Compound; Space group; System; Method; Result
Ba3 O7 Ti2; Fmm2; valence-band holes; HSE06 with spin–orbit coupling; "Seebeck coefficient α for a doping density of 1e+18/cm³ at room temperature 785 μV K⁻¹; Seebeck coefficient α for a doping density of 1e+19/cm³ at room temperature 587 μV K⁻¹; Seebeck coefficient α for a doping density of 1e+20/cm³ at room temperature 389 μV K⁻¹; Seebeck coefficient α for a doping density of 1e+21/cm³ at room temperature 192 μV K⁻¹"
Pt1 Se1; P4_2/mmc; conduction electrons; HSE06 with spin–orbit coupling; "peak relaxation-time-normalized power factor at room temperature 8.4 ×10¹⁰ W/(m K² s); peak relaxation-time-normalized power factor at 600 K 30 ×10¹⁰ W/(m K² s); peak relaxation-time-normalized power factor at 900 K 58 ×10¹⁰ W/(m K² s)"
stannite CuZn2GaSe4; I-42m; calculated at 300 K; r2SCAN; "median mean free path Λ of thermal energy carriers 140 nm; median group speed of heat-conducting phonon modes 2.3 km s⁻¹; median τ of heat-carrying phonons 59 ps"
sodium iron arsenide; P4/nmm; -; r²SCAN and PBEsol+U; "strongest infrared line wavenumber 218 cm-1; band strength A of the most intense IR absorption 128 km/mol; total IR intensity 341 km/mol; highest infrared-active longitudinal optical mode frequency 258 cm-1"